DFT-r2SCAN run on amorphous InGaZnO4, O atom (bonded to 1 In, 2 Ga and 1 Zn; 2.87 Å from the defect) at an O vacancy (charge 0; the missing O was bonded to 1 Ga and 3 Zn; nearest metals Ga at 1.5 Å, Zn at 1.5 Å, Zn at 2.6 Å, Zn at 2.7 Å and Ga at 3.6 Å) (remark: not checked against measurements; a learned potential made the glass; with the core hole its sign may differ) finished: O 1s BE shift (initial state only) vs. mean O BE of the defect-free film = 0.38 eV, initial-state chemical shift of the O 1s XPS binding energy from the same atom's defect-free value = 0.09 eV
DFT-r2SCAN run on amorphous In-Ga oxide (In:Ga = 3:1), O atom (bonded to 2 In and 1 Ga; 2.65 Å from the defect) at an O vacancy holding two H (charge 0; as two H on metals; the missing O was bonded to 2 In and 2 Ga; nearest metals Ga at 2.1 Å, In at 2.1 Å, Ga at 2.2 Å, In at 2.5 Å and Ga at 3.3 Å) (remark: not checked against measurements; a learned potential made the glass; with the core hole its sign may differ) finished: O 1s BE shift (initial state only) vs. mean O BE of the defect-free film = -0.06 eV, initial-state chemical shift of the O 1s XPS binding energy from the same atom's defect-free value = 0.11 eV